{"formula": "cubic GaAs", "case": "Cu–B complex (Cu(Ga)–B(Ga)), defect charge -2, Cs point symmetry", "xc": "RPBE at r2SCAN's lattice", "mean distance from B to 4 As neighbours (for the defect's B, 64-site cell, one k-point) [Å]": 2.161}